First-principles data

crystal, symmetry, system, theory, WF [eV]
Mo3Ir, "Pm-3n, cubic", (310)-oriented surface, GGA-PBEsol, 4.51